Simulation summary

compound & space group & theory & result \\
\hline
Ra2CmO4 & Pbam & DFT-r2SCAN & closest curium–oxygen separation 2.10 Å; NN Ra–O separation 2.74 Å \\
KTl2TbBr6 & R3 & r²SCAN+rVV10 & effective mass of holes in the a–b plane 4.4 m₀; hole mass parallel to the c-axis 12 m₀ \\